DFT results

ZnO (P63mc) with Re on 2.78% of the Zn sites (1.2×10²¹ cm⁻³), periodic array of neutral dopants, at the undoped r2SCAN lattice, site symmetry 1, no spin-orbit coupling; HSE06 on r2SCAN geometries (remark: not checked against measurements; another form is close in energy, and other methods may prefer it); mean energy of the lowest minority-spin Re d level in the conduction band (above the valence band edge): 4.59 eV; bottom of the lowest minority-spin Re d level in the conduction band (above the valence band edge): 4.02 eV; top of the lowest minority-spin Re d level in the conduction band (above the valence band edge): 5.01 eV; filling of the lowest minority-spin Re d level in the conduction band: 0.0 %; share on Re of the lowest minority-spin Re d level in the conduction band: 57 %